Simulation summary

PBE gives Na3Bi2PS6 (space group P-3m1) an energy of formation of -0.60 eV per atom.